Simulation summary

According to r2SCAN meta-GGA, LaScGa2Al2 [P-3m1] has a principal component of the electric field gradient at the aluminum site of 1.59 ×10²¹ V/m², an EFG asymmetry parameter η at the Al site of 0.00, an unsigned quadrupole coupling constant (QCC) of Al of 5.62 MHz and a highest ν_NQR(Al) of 1.69 MHz.
According to r2SCAN meta-GGA, C3 Pu2 [I-43d, cubic] has a principal component of the electric field gradient at the carbon site of -3.75 ×10²¹ V/m² and an EFG asymmetry parameter η at the C site of 0.22.
At the r2SCAN+U+rVV10 level, Co1 I4 Sr1 [I4_1/amd, tetragonal] shows a principal component of the electric field gradient at the strontium site of 0.149 ×10²¹ V/m², an EFG asymmetry parameter η at the Sr site of 0.00, an unsigned quadrupole coupling constant (QCC) of Sr of 1.10 MHz, a highest ν_NQR(Sr) of 0.183 MHz, a principal component of the electric field gradient at the cobalt site of -1.94 ×10²¹ V/m² and an EFG asymmetry parameter η at the Co site of 0.00.
At the r2SCAN meta-GGA level, Cr2 Na2 Np1 S6 [C2/m, monoclinic] shows a principal component of the electric field gradient at the sodium site of -0.57 ×10²¹ V/m², an EFG asymmetry parameter η at the Na site of 0.39, an unsigned quadrupole coupling constant (QCC) of Na of 1.43 MHz, a highest ν_NQR(Na) of 0.733 MHz, a principal component of the electric field gradient at the chromium site of -0.77 ×10²¹ V/m² and an EFG asymmetry parameter η at the Cr site of 0.40.
At the r2SCAN meta-GGA level, Ge6 Ru7 Ti4 [Im-3m, cubic] shows a principal component of the electric field gradient at the titanium site of 8.13 ×10²¹ V/m², an EFG asymmetry parameter η at the Ti site of 0.00, an unsigned quadrupole coupling constant (QCC) of Ti of 48.5 MHz, a highest ν_NQR(Ti) of 10.4 MHz, a principal component of the electric field gradient at the germanium site of -3.32 ×10²¹ V/m² and an EFG asymmetry parameter η at the Ge site of 0.00.
According to r2SCAN meta-GGA, Al3 Co2 Ni1 Zr3 [P-62m, hexagonal] has a principal component of the electric field gradient at the aluminum site of 1.00 ×10²¹ V/m², an EFG asymmetry parameter η at the Al site of 0.26, an unsigned quadrupole coupling constant (QCC) of Al of 3.56 MHz and a highest ν_NQR(Al) of 1.06 MHz.
According to r2SCAN+U+rVV10, Cl12 Fe3 K1 [R3c, rhombohedral] has a principal component of the electric field gradient at the potassium site of 0.02 ×10²¹ V/m², a principal component of the electric field gradient at the iron site of -2.09 ×10²¹ V/m² and an EFG asymmetry parameter η at the Fe site of 0.81.
At the r2SCAN meta-GGA level, RbLuP2S6 [P-1] shows a principal component of the electric field gradient at the rubidium site of -1.42 ×10²¹ V/m², an EFG asymmetry parameter η at the Rb site of 0.89, an unsigned quadrupole coupling constant (QCC) of Rb of 4.58 MHz, a highest ν_NQR(Rb) of 2.58 MHz, a principal component of the electric field gradient at the lutetium site of 10.9 ×10²¹ V/m² and an EFG asymmetry parameter η at the Lu site of 0.56.
At the r2SCAN meta-GGA level, Hf4ZrPd [P4/mmm] shows a principal component of the electric field gradient at the zirconium site of -2.19 ×10²¹ V/m², an EFG asymmetry parameter η at the Zr site of 0.00, an unsigned quadrupole coupling constant (QCC) of Zr of 9.32 MHz, a highest ν_NQR(Zr) of 2.80 MHz, a principal component of the electric field gradient at the palladium site of -5.25 ×10²¹ V/m² and an EFG asymmetry parameter η at the Pd site of 0.00.
According to r2SCAN+rVV10, La6 P5 Se1 [C2/m, monoclinic] has a principal component of the electric field gradient at the selenium site of -0.08 ×10²¹ V/m² and an EFG asymmetry parameter η at the Se site of 1.
At the r2SCAN meta-GGA level, RbLu(SeO4)2 [P-3] shows a principal component of the electric field gradient at the rubidium site of 3.37 ×10²¹ V/m², an EFG asymmetry parameter η at the Rb site of 0.00, an unsigned quadrupole coupling constant (QCC) of Rb of 10.9 MHz, a highest ν_NQR(Rb) of 5.43 MHz, a principal component of the electric field gradient at the lutetium site of -6.75 ×10²¹ V/m² and an EFG asymmetry parameter η at the Lu site of 0.00.
At the r2SCAN+rVV10 level, Cl1 P1 Se3 [P2_1, monoclinic] shows a principal component of the electric field gradient at the phosphorus site of 5.33 ×10²¹ V/m², an EFG asymmetry parameter η at the P site of 0.87, a principal component of the electric field gradient at the chlorine site of 27.4 ×10²¹ V/m², an EFG asymmetry parameter η at the Cl site of 0.03, an unsigned quadrupole coupling constant (QCC) of Cl of 54.1 MHz and a highest ν_NQR(Cl) of 27.0 MHz.